DFT results

bare Ge(100), with buckled dimers (p(2×2)), Cl atom (in Cl3Ti; bonded to Ti, and to Ge of the surface) of the adsorbed product of the step TiCl4 → TiCl3* + Cl*, coverage 0.78 per nm² | r2SCAN on r2SCAN+rVV10 geometries (remark: the product may have lower forms) | ground-state QTAIM charge of Cl -0.59 e | QTAIM charge of Cl in the presence of the core hole, including the hole's charge 0.01 e | gain in QTAIM electron population of the adsorbate due to the core hole (exaggerates the charge transfer) 0.39
Si3N4(0001) (β phase, NH2: 6.0 nm⁻², NH: 6.0 nm⁻²), Cl atom (in a molecule with no bond to the surface; bonded to Cl) of intact adsorbed Cl2, coverage 0.67 × 10¹⁴ cm⁻² | r2SCAN on r2SCAN+rVV10 geometries | ground-state QTAIM charge of Cl -0.31 e
unpassivated diamond (100) 2×1 with symmetric dimers, Cl atom (bonded to C of the surface) of reacted SiCl4 (split into Cl3Si (on C) and Cl (on C)), coverage 0.99 × 10¹⁴ cm⁻² | r2SCAN on r2SCAN+rVV10 geometries (remark: other products may be lower) | ground-state QTAIM charge of Cl -0.23 e | QTAIM charge of Cl in the presence of the core hole, including the hole's charge 0.24 e | gain in QTAIM electron population of the adsorbate due to the core hole (exaggerates the charge transfer) 0.45
clean, dimerized Si0.5Ge0.5(100) with p(2x2) dimer buckling, Cl atom (bonded to Zr, and to Si of the surface; one of 2 alike) of intact adsorbed ZrCl4, coverage 0.82 × 10¹⁴ cm⁻² | r2SCAN on r2SCAN+rVV10 geometries (remark: one random arrangement of the alloy) | ground-state QTAIM charge of Cl -0.71 e | QTAIM charge of Cl in the presence of the core hole, including the hole's charge -0.05 e | gain in QTAIM electron population of the adsorbate due to the core hole (exaggerates the charge transfer) 0.26
hydroxylated m-HfO2(-111) with terminal and bridging OH coverages of 2.3 and 2.3 nm⁻², Cl atom (bonded to Al, and to Hf of the surface; accepting an H bond from O) of intact adsorbed AlMeCl2, coverage 0.76 × 10¹⁴ cm⁻² | r2SCAN on r2SCAN+rVV10 geometries (remark: a bond of the surface opens) | ground-state QTAIM charge of Cl -0.77 e | QTAIM charge of Cl in the presence of the core hole, including the hole's charge -0.02 e | gain in QTAIM electron population of the adsorbate due to the core hole (exaggerates the charge transfer) 0.20
added chlorine atom in amorphous Ir45Ta55, in one cell, at the most stable site, with nearby atoms Ta 2.47, Ta 2.53, Ta 2.55, Ir 2.65, Ta 2.70 Å away | r2SCAN meta-GGA (remark: a most stable site has a host atom moved to another place, and a lower one may have been missed; a learned potential made the glass) | Bader charge on Cl -0.80 e | rough estimate of the partial volume of chlorine 17.5 Å3 | max. host atom displacement (Ir moves most) 2.58 Å